DFT results

| crystal | space group | case | method | remark | formation enthalpy [eV] |
|---|---|---|---|---|---|
| Cs1 Cu3 S2 | P3̄m1 | neutral copper antisite on the sulfur site, 36-atom supercell, elemental reference states | HSE06 | doubtful: it includes the strain energy of another functional's geometry | 4.63 |
| S2 Se2 Ta1 W1 | P3m1 | neutral selenium antisite on the tungsten site, 24-atom supercell, elemental reference states | r²SCAN+D3(BJ) | - | 5.12 |
| ordered Ge₀.₅Si₂Sn₀.₅C₂ | Cm | neutral missing carbon atom (4-fold site), 30-atom supercell, elemental reference states | PET-MAD-S 1.6 (machine-learned potential) | - | 3.70 |
| Ba3 O5 V1 | I4/mcm | neutral barium self-interstitial, 36-atom supercell, elemental reference states | GGA-PBEsol | - | 4.37 |
| As1 B2 P1 | Cm | neutral missing arsenic atom, biaxially strained by +1.2% in the (101̄0) plane ({211} in cubic notation), cell of 36 atoms, elemental reference states | GGA-PBEsol | - | 5.30 |
| S1 Si1 Y2 | I4₁/amd | neutral missing sulfur atom, 32-atom supercell, elemental reference states | HSE06 | doubtful: it includes the strain energy of another functional's geometry | 4.94 |
| RhPd2In4 | I4/mmm | neutral Rh vacancy, 28-atom cell, from the pure elements | GGA-PBEsol | - | 0.81 |
| Ge4 Hf1 N8 Si1 | R3m | neutral missing nitrogen atom (next to 1 Si), 28-atom supercell, elemental reference states | PET-MAD-S 1.6 (machine-learned potential) | - | 2.79 |
| Cu8 In1 Mg3 | Cm | neutral missing magnesium atom (next to 12 Cu, 1 In and 3 Mg), 36-atom supercell, elemental reference states | HSE06 | doubtful: it includes the strain energy of another functional's geometry | 1.45 |
| BaMgZn2Al2 | P-3m1 | neutral Zn interstitial, 24-atom cell, from the pure elements | r²SCAN | - | 0.81 |
| K2AgVCl6 | P-3m1 | neutral Ag-on-K antisite, 30-atom cell, from the pure elements | GGA-PBEsol | - | 3.61 |
| Ir1 Sb2 Zr6 | P31m | neutral zirconium self-interstitial, 27-atom supercell, elemental reference states | r²SCAN+SOC | doubtful: it includes the strain energy of another functional's geometry | 5.02 |